Computed values

transition-state theory on optB88-vdW//r2SCAN+rVV10 (no better than guessing on published processes) predicts that the initial uptake of MoCl5 after the inhibitor pyridine (100 Pa; a full layer wherever it stays) on bare Mo(110) surface versus a methylated amorphous SiO2 surface used to model SiOCH, with 2.8 Si-CH3 and 1.4 OH per nm² (precursor at 10 Pa) (remark: r2SCAN+rVV10 missed its lab check on sticking probabilities; first steps on ideal surfaces, not a film's selectivity; one patch of a glass that a learned potential made; the limits are for a further step that takes 1 s or no time; the slab may have a lower form; this approach missed its lab check on selectivity; uptake on Mo(110) may be too high) has a lower limit of log_10[R_uptake(Mo(110))/R_uptake(SiOCH)] at 400 °C of -3.8, a lower limit of log_10[R_uptake(Mo(110))/R_uptake(SiOCH)] at 550 °C of -5.5, an upper limit of log10 of the uptake rate on Mo(110) over that on SiOCH at 400 °C of 2.9 and an upper limit of log10 of the uptake rate on Mo(110) over that on SiOCH at 550 °C of 3.2.